PBE+D3(BJ) gives cubic ordered AlAs$_{0.25}$P$_{0.75}$ (P$\bar{4}$3m, cubic) an atomic volume of 21 Å³ per atom. PET-OMAD-S (machine-learned potential) gives ZrSi5N8 (I-4) (+0.8% uniaxial strain along [100]) an atomic volume of 11 Å³ per atom.